r2SCAN with HSE06 band edges predicts that C49-TiSi2 on Si(001), with segregated Al (remark: this method failed its lab check) has an electron barrier of 0.70 eV and a hole barrier of 0.42 eV.
r2SCAN+rVV10 with HSE06 band edges predicts that hexagonal MoN(10-10) on cubic SrTiO₃(100) (remark: this method failed a lab check: a barrier's change between two metals on one substrate) has an electron barrier of 0.63 eV and a hole barrier of 2.71 eV.
r2SCAN with hybrid band edges predicts that a-HfTiO₄/InAlAs₂ (remark: a learned potential made the glass; this method failed its lab check) has an electron barrier of 0.776 eV and a hole barrier of 2.992 eV.
r2SCAN with HSE06 band edges gives the TaN/H-terminated diamond(111) metal-semiconductor junction (remark: this method failed its lab check) an electron barrier of 4.68 eV and a hole barrier of 0.62 eV.
DFT (r2SCAN) predicts that F as an interstitial at the interface of C54-TiSi2(111) on Si(001) (1.12×10¹⁴ per cm²) (remark: another sort of site lies lower; an idealized interface; this method failed its lab check) has an electron barrier of 0.37 eV and a hole barrier of 0.41 eV.
hybrid DFT (HSE06) predicts that ErAs(001)/GaAs(001) interface with As termination and C substituted for As (areal density 1.56 × 10¹⁴ cm⁻²) (remark: the Fermi level reaches a band edge; an idealized interface; the same calculation in r2SCAN failed its lab check on Si and Ge) has an electron barrier of 1.35 eV and a hole barrier of 0.00 eV.
r2SCAN+rVV10 with HSE06 band edges gives hexagonal Zr₅Ge₃(10-10) on cubic MgAl₂O₄(110) (remark: this method failed a lab check: a barrier's change between two metals on one substrate) an electron barrier of 2.88 eV and a hole barrier of 4.39 eV.
r2SCAN+rVV10 with HSE06 band edges gives hexagonal Zr(0001) on half-Heusler YPtSb(100) (remark: this method failed a lab check: a barrier's change between two metals on one substrate) an electron barrier of 0.70 eV and a hole barrier of -0.06 eV.
r2SCAN with hybrid band edges gives amorphous Si0.8In0.2O1.9 on 4H-SiC (remark: a learned potential made the glass; this method failed a lab check: barrier for electrons) an electron barrier of 0.949 eV.
r2SCAN+rVV10 with HSE06 band edges predicts that ML h-BN in contact with Sc(0001) has an electron barrier of 1.583 eV and a hole barrier of 4.037 eV.
r2SCAN+rVV10 with HSE06 band edges gives ML ZrNCl in contact with TiTe₂ (remark: this method failed a lab check: a barrier's change between two contacts, against spectra) an electron barrier of 0.375 eV and a hole barrier of 2.506 eV.
r2SCAN+rVV10 with HSE06 band edges predicts that Pnma Co2Si(101) on P63/mmc YSF(0001) (remark: this method failed a lab check: a barrier's change between two metals on one substrate) has an electron barrier of 1.89 eV and a hole barrier of 1.64 eV.
r2SCAN+rVV10 with HSE06 band edges gives ML GaTe in contact with Au(111) (remark: this method failed a lab check: a barrier's change between two contacts, against spectra) an electron barrier of 0.644 eV and a hole barrier of 1.478 eV.
r2SCAN with HSE06 band edges gives the TiZn₃/Si(110) metal-semiconductor junction (remark: this method failed its lab check) an electron barrier of 0.35 eV and a hole barrier of 0.77 eV.
r2SCAN with hybrid band edges gives amorphous Ti0.6Hf0.4O2 on 4H-SiC (remark: a learned potential made the glass; this method failed a lab check: barrier for electrons) an electron barrier of -0.076 eV.
hybrid DFT (HSE06) predicts that S substituting for Ge at the NiGe(212)/Ge(001) interface (areal density 1.55 × 10¹⁴ cm⁻²) (remark: a nearly equal site gives another shift; an idealized interface; the same calculation in r2SCAN failed its lab check) has an electron barrier of 0.36 eV and a hole barrier of 0.38 eV.
r2SCAN with HSE06 band edges gives YGa6 on β-Ga2O3(001) (remark: this method failed its lab check) an electron barrier of -0.06 eV and a hole barrier of 4.24 eV.
r2SCAN+rVV10 with HSE06 band edges gives hexagonal WC(10-10) on tetragonal Cu₂S(101) (remark: this method failed a lab check: a barrier's change between two metals on one substrate) an electron barrier of 0.52 eV and a hole barrier of 0.80 eV.
r2SCAN with HSE06 band edges gives IrSn on 4H-SiC(0001) (remark: this method failed its lab check) an electron barrier of 2.17 eV and a hole barrier of 0.97 eV.
r2SCAN with HSE06 band edges predicts that the ZrC/AlN(0001) metal-semiconductor junction (remark: this method failed its lab check) has an electron barrier of 3.50 eV and a hole barrier of 2.10 eV.
r2SCAN with HSE06 band edges gives the TiSe/ZnTe(001) metal-semiconductor junction (remark: this method failed its lab check) an electron barrier of 1.35 eV and a hole barrier of 0.61 eV.
r2SCAN+rVV10 with HSE06 band edges predicts that the interface between Re(0001) and La-terminated La₂SiO₅(010) has an electron barrier of 2.30 eV.
r2SCAN with HSE06 band edges gives the C₄₉-TiSi₂/Si(111) metal-semiconductor junction, with segregated Ge (remark: this method failed its lab check) an electron barrier of 0.45 eV and a hole barrier of 0.67 eV.
r2SCAN+rVV10 with HSE06 band edges predicts that tetragonal CoSn₂(101) on β-BaO₂H₂(001) (remark: this method failed a lab check: a barrier's change between two metals on one substrate) has an electron barrier of 3.10 eV and a hole barrier of 3.38 eV.